At the r²SCAN level, Pa3As4 in I-43d shows a crystal density of 10.37 g/cc, a decomposition energy (negative if stable) of -39 meV/atom, an E_coh of 5.56 eV/atom and a DOS(EF) of 1.31 per eV per atom. At the r2SCAN+rVV10 level, BiInSe2S in R3m, #160 shows a crystal density of 6.49 g/cc, a decomposition energy (negative if stable) of 48 meV/atom and an E_coh of 3.28 eV/atom. At the r²SCAN level, LiGa2Al2 in I4/mmm, #139 shows a crystal density of 3.59 g/cc, a decomposition energy (negative if stable) of 17 meV/atom, an E_coh of 3.04 eV/atom and a DOS(EF) of 0.17 per eV per atom. According to r²SCAN, InAlTe3 in Cc has a crystal density of 4.99 g/cc, a decomposition energy (negative if stable) of 3 meV/atom and an E_coh of 3.06 eV/atom.